{"formula": "Ta5V", "sg": "Cmmm, orthorhombic", "case": "+2.25% biaxial strain in the (010) plane", "xc": "DFT (r2SCAN)", "remark": "without LO-TO splitting", "highest-frequency Γ mode without LO–TO splitting [cm-1]": 216}
{"formula": "MgGa2SiAs4", "sg": "I-42m, tetragonal", "xc": "DFT (r2SCAN)", "remark": "without LO-TO splitting", "highest-frequency Γ mode without LO–TO splitting [cm-1]": 384}
{"formula": "In6WO12", "sg": "R-3, rhombohedral", "xc": "DFT (r2SCAN)", "frequency of the lowest Γ-point optical mode (negative values denote imaginary frequencies) [cm-1]": 92.94, "average high-frequency dielectric constant": 4.821, "polarization-averaged long-wavelength refractive index": 2.196, "n_e − n_o": -0.063}
{"formula": "Li2MgGeSe3S", "sg": "P1, triclinic", "xc": "r2SCAN+SOC", "formation energy from the elements [eV per atom]": -1.1}
{"formula": "HfZrMo3Cr", "sg": "R3m", "xc": "DFT (r2SCAN)", "cell volume per atom [Å^3/atom]": 17}
{"formula": "CdYAsSe", "sg": "R3m, rhombohedral", "xc": "r2SCAN+rVV10", "formation energy from the elements [eV per atom]": -1.0}
{"formula": "BaSrZn2Sn2", "sg": "P-3m1", "xc": "HSE12", "remark": "doubtful: the k-mesh, or the interpolation on it, may be too coarse", "density of states N(E) averaged over approximately E_F ± 0.2 eV [states/eV per atom]": 0.114}
{"formula": "Hf2SbAsBi2", "sg": "P4mm, tetragonal", "xc": "DFT (r2SCAN)", "cell volume per atom [Å^3/atom]": 25}